At the r2SCAN+D3(BJ) level, a sheet of Ge3AsP2 [C2/m] (2 layers) shows an IP of 5.30 eV.
At the mBEEF level, tetragonal LiNb2O12Sr4Ta [I4/mmm] (remark: doubtful) shows a mh* (harmonic average over directions) of 1.365 m0.
According to mBEEF, monoclinic ClH2HoO2 [P21/m] has a total magnetic moment per atom of 0.67 μB per atom.
At the r2SCAN level, monoclinic ClCrO3Rb [P21/c] shows a calculated largest energy gap near the Fermi level of 2.881 eV and a calculated ε(lowest unoccupied) − ε(highest occupied) of 2.881 eV.